Calculated properties

volume diffusion of Mo in fcc Ir by RPBE (remark: the same calculation in r2SCAN missed its lab check) -> energy barrier for migration of the pair formed by Mo on an Ir site and an Ir vacancy 2.86 eV